At the PBE0@PBE level, GaAl2P3 (gallium aluminum phosphide) [I-4m2] ((100) in-plane biaxial strain of +2%) shows a computed band gap of 2.8 eV. According to DFT-PBEsol, Ge3Si3N8 [P-6] has a computed band gap of 3.2 eV. According to PBE+D3(BJ), MoSeTe [P-6m2] (-2.25% biaxial strain in the (0001) plane, other dimensions held) has a computed band gap of 0.3 eV. At the DFT-r2SCAN level, VTa4CN4 [Cm] (+3% [001] uniaxial strain) shows a computed band gap of 0.0 eV.